| Compound | Case | Method | Remark | Result |
|---|---|---|---|---|
| amorphous In-Ga oxide (In:Ga = 2:1) | O atom (bonded to 2 In and 2 Ga; 3.40 Å from the defect) at an O vacancy (charge 0; the missing O was bonded to 2 In and 1 Ga; nearest metals Ga at 1.6 Å, In at 2.0 Å, In at 2.6 Å, In at 3.1 Å and In at 3.4 Å) | LAK on r²SCAN geometries | such values missed their lab check; a learned potential made the glass | C_Q(¹⁷O) 2.26 MHz |
| β-Si₃N₄(0001) terminated with 6.0 NH₂ and 6.0 NH groups per nm² | reaction N-H* + HfI4 → N-HfI3* + HI (first ligand exchange), surface supercell of 1.50 nm² | ωB97M-V//r²SCAN+rVV10 | r2SCAN+rVV10 missed its lab check on barriers; a lower path may exist | transition-state energy relative to the adsorbed state 0.57 eV |